[hybrid DFT (HSE06)] SnNb2Sc2Ge in Imma: mean atomic volume = 20.2 Å^3/atom